## cathodic half-reaction [Cu(C6H4O2)2]²⁻ + e⁻ → [Cu(C6H4O2)2]³⁻ in aqueous medium, ligand, in any protonation state: catecholate
r2SCAN-D4/SMD//B3LYP-D4 with no outer waters and a literature proton hydration energy results
remark: the same calculation in ωB97M-V/SMD missed its lab check; the method's mean absolute error on like measurements is 0.26 V
standard reduction potential vs. SHE: -1.61 V

## [TiOCl3(H2O)2]⁻ + e⁻ ⇌ [TiCl3(OH)2(H2O)]²⁻ (aq)
ωB97M-V/C-PCM//B3LYP-D4 with no outer waters and a literature proton hydration energy results
remark: the same calculation in ωB97M-V/SMD missed its lab check
standard reduction potential vs. SHE: -0.40 V

## aqueous half-reaction [Cu(H2O2)(O2)(H2O)4]⁺ + e⁻ → [Cu(HO2)2(H2O)3] + H2O, ligand, in any protonation state: peroxide
PBE0-D3(BJ)/SMD//B3LYP-D4 with no outer waters and a literature proton hydration energy results
remark: the same calculation in ωB97M-V/SMD missed its lab check; the method's mean absolute error on like measurements is 0.38 V; a ligand is largely a radical, so the oxidation state is only formal
standard reduction potential vs. SHE: 0.44 V